DFT results

* amorphous InGaZnO4 (cooled at 270 K/ps), In atom (bonded to 5 O; to 6 O without the defect; 2.42 Å from the defect) at an O vacancy (charge 0; the missing O was bonded to 2 In and 1 Zn; nearest metals Zn at 1.7 Å, In at 1.9 Å, In at 2.4 Å, Zn at 2.9 Å and Zn at 3.1 Å): DFT (r2SCAN) (remark: such values missed their lab check, which had only other elements; a learned potential made the glass; the sign means little, as η is near 1) ¹¹⁵In nuclear quadrupole coupling constant (C_Q) -119 MHz, EFG tensor asymmetry 0.96
* amorphous SiO2 with 4.1 OH/nm², reaction OH* + Hacac → acac* + H2O (Hacac = acetylacetone (enol)), 1.45 nm² surface unit cell, gas-phase pressure of 10 Pa: transition-state theory on ωB97M-V//r2SCAN+rVV10 (remark: r2SCAN+rVV10 missed its lab check on sticking probabilities; a higher saddle may lie on the way; one patch of a glass that a learned potential made; the slab has a lower form) Arrhenius activation energy of the reaction from the adsorbed state at 250 °C 1.41 eV, log10 of the surface reaction rate constant relative to the adsorbed state, k in s⁻¹, T = 250 °C -1.8, log10(k_−1/s⁻¹) for the reverse step at 250 °C 8.4, log10 of the reaction probability per impingement at T = 250 °C -9.7
* H-transfer step from adsorbed CH2C(CH)CH2 to the Ru(10-15) surface, CH2C(CH)CH2* → CH2C(C)CH2* + H*: RPBE//rev-vdW-DF2 (remark: not checked against measurements) reaction energy at infinite separation of the adsorbed species -0.77 eV
* monoclinic HfO2 [P21/c], F on O's site next to interstitial H, charge -1, spin 1/2, on the O site with 3 Hf at a mean 2.08 Å, about C1 symmetry, nucleus: F with 1 H at 2.14 Å and 3 Hf at 2.18 to 2.27 Å, part of the defect, 2.19 Å from the atom with the most spin: r2SCAN on HSE06 geometries (remark: this charge is never the stable one; in a test radical the isotropic part was over 25% off the all-electron value) a_iso(¹⁹F) 17.7 MHz, ¹⁹F dipolar hyperfine coupling T (A∥ = A_iso + 2T) 5.08 MHz